Crystal & Space group & Case & Theory & Remark & Result \\
\hline
Si(100)-(2×1), with one NH2 and one H on each dimer, and every NH2 on the same side of the row & - & reaction N-H* + AlCl3 → N-AlCl2* + HCl (first ligand exchange), 1.18 nm² cell & transition-state theory on HSE06-D3(BJ)//r2SCAN+rVV10 with a ωB97M-V cluster correction & r2SCAN+rVV10 missed its lab check on barriers; the products lie above the transition state; the saddle may be that of another motion & log10 of the rate constant of crossing the barrier in s⁻¹ (from the adsorbed state, 100 °C) 2.7; log10 of the rate constant of crossing the barrier in s⁻¹ (from the adsorbed state, 200 °C) 5.0; log10 of the rate constant of crossing the barrier in s⁻¹ (from the adsorbed state, 300 °C) 6.5; log10 of the rate constant of crossing the barrier in s⁻¹ (from the adsorbed state, 400 °C) 7.6 \\
Re-doped 2H-WSe$_2$ (P63/mmc) with 2% of W sites substituted (3.2×10²⁰ cm⁻³) & - & bulk, neutral dopants in a periodic supercell, pristine r2SCAN+rVV10 lattice constants, C2v site symmetry, SOC neglected & LAK on r2SCAN+rVV10 geometries & not checked against measurements; another form is close in energy, and other methods may prefer it; other states lie between the host-like edges & theoretical gap between the doped cell's filled and empty bands (at the sampled k-points) 0.432 eV \\
bare TiN(100) surface & - & one impact of a neutral 15 eV Ar atom, θ$_{in}$ = 0°, aimed 0.1 Å from the topmost atom, here N, along a line 0.10 Å from N in the top level and 0.10 Å from Ti 2.2 Å below the top level, surface at 0 K & r2SCAN molecular dynamics & one trajectory, not a mean & kinetic energy of the atoms that stay (at the run's end, after 204 fs) 3.28 eV; gain in potential energy (at the run's end, after 204 fs) 4.91 eV; energy carried off by the damping that stands for the surrounding solid (at the run's end, after 204 fs) 2.07 eV \\
In replacing one Si atom near the interface of the HfO$_2$/Si(001) stack after H addition & - & depth 3.0 Å in the Si, upper (001) face against HfO$_2$, interface 1 & HSE & one site in one model; its depth differs with its charge; not checked against measurements & binding energy (positive if bound) relative to a free H atom (charge +1 before and after) 3.47 eV; binding energy (positive if bound) relative to a free H atom (charge 0 before and after) 3.29 eV; binding energy (positive if bound) relative to a free H atom (Fermi level at the VBM of Si) 3.47 eV; binding energy (positive if bound) relative to a free H atom (Fermi level at mid-gap of Si) 3.05 eV; binding energy (positive if bound) relative to a free H atom (Fermi level at the CBM of Si) 2.49 eV \\
reaction AlH2(dmap)* → AlH2* + dmap* on Al/Cu-terminated θ-CuAl2(101) & - & dmap: 1-dimethylamino-2-propoxide & rev-vdW-DF2 & this method missed its lab check; a bond is so stretched that an adsorbate may be little more than its pieces; the barrier may be far too high, as the path may not begin at the reactant's lowest pose; DFT didn't follow the whole path & activation barrier from the adsorbed reactant 0.98 eV \\
amorphous indium gallium oxide with an atomic In:Ga ratio of 1:2 & - & O atom (neighbours Ga at 1.86 Å (which has 4 O), Ga at 1.89 Å (4 O), In at 2.17 Å (6 O)), pristine structure from quench run 7, 1 eV line broadening, absolute energy scale set by the measured peak of ZnO & r2SCAN with a full core hole & such values missed their lab check; a learned potential made the glass & onset of the O K-edge absorption (where the cross-section reaches 0.25 Mb) 532.64 eV; centroid of the O K-edge absorption (over 528 to 548 eV) 538.61 eV; peak energy of the O K-edge absorption (1st of 3 peaks) 534.3 eV; peak energy of the O K-edge absorption (2nd of 3 peaks) 537.2 eV; peak energy of the O K-edge absorption (3rd of 3 peaks) 538.7 eV \\
the reaction Co(acac)2(g) + 2 SiH2Cl2(g) → CoSi2(s) + 2 CH3CCH(g) + 2 HCHO(g) + 2 CO(g) + H2(g) + 4 HCl(g) & - & acac: acetylacetonate & r2SCAN+rVV10//rev-vdW-DF2 & this method missed its lab check, putting depositions too far uphill & electronic reaction energy 11.31 eV; reaction free energy with each gas at 1 bar (200 °C) 4.82 eV; reaction free energy with each gas at 1 bar (300 °C) 3.63 eV; reaction free energy with each gas at 1 bar (400 °C) 2.45 eV \\
bare (110) surface of rutile TiO$_2$ & - & reaction Ti* + 2 B(CH3)3(g) → [2 B in Ti's place, with 2 CH3 adsorbed]* + Ti(CH3)4(g) at a top Ti atom (originally bonded to 5 O), 1.15 nm² surface cell & ωB97M-V//r2SCAN+rVV10 & not checked against measurements; a state may be metastable; sensitive to the slab's thickness & reaction energy of the conversion 2.43 eV \\
interstitial O near the interface of HfO2/SiO2 on Si0.5Ge0.5(001) strained to Si & - & 0.8 Å into the amorphous SiO2 from interface 1, the upper (001) face of Si0.5Ge0.5 against SiO2, bonded to 2 Si at charge 0, bonded to 2 Si at charge -2, Fermi level at the VBM of Si0.5Ge0.5, against O2 molecules & HISS & one site in one model; includes a wider rearrangement of the stack; its rebonding leaves an atom further out short of a bond; not converged with the cell's size; its depth differs with its charge; not checked against measurements & formation energy (charge -2) -0.39 eV \\
clean Ta-terminated θ-TaN(0001) & - & ordered monolayer of the phosphonic acid C4H11O3P (R-PO(OH)2 → RPO3H* + ½ H2, R = butyl), 3.84 × 10¹⁴ molecules/cm², 2 per cell & optB88-vdW on rev-vdW-DF2 geometries & this kind of calculation missed its lab check; such changes were mostly too negative; noisy by about 0.05 eV; a head's P has sunk onto the metal, so it's no plain phosphonate; a proton has passed between the heads, so the equation gives their average form & change in work function on coating -2.08 eV \\
HfF$_4$($\bar{1}$11) & - & reaction Hf* + F* + Sn(acac)2(g) → Hf(acac)* + SnF(acac)(g) at a top Hf atom (originally bonded to 6 F), 1.78 nm² surface cell & rev-vdW-DF2//r2SCAN+rVV10 & not checked against measurements & reaction energy of the ligand's uptake -0.94 eV \\
β-Ga$_2$O$_3$(010) surface without terminating groups & - & etch step HBr(g) → Br (on 2 Ga) + H (on 1 O) (HBr splitting its H-Br bond, starting over Ga and O), 1.37 nm² surface cell & r2SCAN+rVV10 & not checked against measurements; the surface is metastable, as it has a lower form & reaction energy (from the separated reactants to the product) -2.85 eV; energy of the same dissociation (from the separated reactants to its lowest product found, which may be bonded otherwise than in the equation) -2.95 eV \\
gaseous CuF(dmap) & - & name: (1-dimethylamino-2-propoxo)fluorocopper & binary-encounter-Bethe (BEB) theory on G0W0 levels//ωB97X-D3(BJ) & not checked against measurements & peak total electron-impact ionization cross section 21.2 Å²; electron energy at the peak of the ionization cross section 94 eV \\
OH-terminated α-Al$_2$O$_3$(0001) with a bridging-OH coverage of 15.3 per nm² & - & reaction O-H* + SiHCl3 → O-SiHCl2* + HCl (first ligand exchange), 1.37 nm² surface cell & RPBE//r2SCAN+rVV10 & r2SCAN+rVV10 missed its lab check on barriers & activation barrier (largest rise from a minimum to a saddle) 0.91 eV \\
zirconium carbide & Fm$\bar{3}$m & substitutional tin on the zirconium site (SnZr), chemical-potential range limited by precipitation of the pure elements or by vacancies forming spontaneously, without other compounds as competing phases & PBEsol on r2SCAN geometries & not checked against measurements & solution energy (Zr-rich, Sn from bulk Sn) 4.90 eV; solution energy (C-rich, Sn from bulk Sn) 3.94 eV \\
layered hexagonal phase of GaN containing magnesium at 6.25% and molybdenum at 2.08% of the cation sites, constrained to stay flat & - & zero external stress, random alloy modelled by one Ga$_{44}$Mg$_3$MoN$_{48}$ SQS & DFT-LDA & not checked against measurements & lattice constant a 3.298 Å; lattice constant c 4.638 Å \\